At the B3PW91 level, BiAs7S12 (Pm) (+1.6% biaxial strain in the (010) plane, other dimensions held) shows a theoretical direct gap Eg,dir of 2.119 eV.

According to ωB97X, KYbBr3 (Pm-3m) (+1.5% biaxial strain in the (111) plane, other dimensions held) (remark: 4f levels left out) has a theoretical direct gap Eg,dir of 9.544 eV, a strain energy of 2.635 meV/atom and an average in-plane stress (tensile positive) of 0.760 GPa.

According to HSE06, Cs3K2AuBi2 (R-3m) (+5.4% shear strain between [0001] and [11-20]) has a theoretical direct gap Eg,dir of 1.353 eV.

At the DD-PBE0 level, Mg3V2O8 (Cmce) shows a theoretical direct gap Eg,dir of 5.814 eV. Experimentally, Mg3V2O8 (Cmce) has an optical gap of 3.85 eV (fundamental absorption boundary, optical absorption).

At the HSE06 level, CsRbP2O5 (P1) shows a theoretical direct gap Eg,dir of 5.869 eV.

At the GW (G0W0 from r2SCAN) level, Mg3ZnHg2S4Se2 (P1) shows a theoretical direct gap Eg,dir of 2.797 eV.

At the HSE06+D3 level, C6H3F3 (C2/c) (at 1 GPa) shows a theoretical direct gap Eg,dir of 5.683 eV.

At the HSE06 level, CaBi2SnO6 (R3) shows a theoretical direct gap Eg,dir of 4.305 eV.

At the DD-RSH-CAM level, Cs2Ag2HfSe4 (C222) shows a theoretical direct gap Eg,dir of 3.985 eV.

At the HSE06 level, KBaP (F-43m) (+1.2% biaxial strain in the (110) plane) shows a theoretical direct gap Eg,dir of 1.990 eV, a strain energy of 1.369 meV/atom and an average in-plane stress (tensile positive) of 0.533 GPa.

According to HSE06, La2NAs (P4/mmm) (remark: doubtful: the gap is so narrow that the bands may be crossed or inverted) has a theoretical direct gap Eg,dir of 0.123 eV.

At the r2SCANh level, Ge4Zn2O4Br3Cl (P1) (at 2 GPa) shows a theoretical direct gap Eg,dir of 3.255 eV.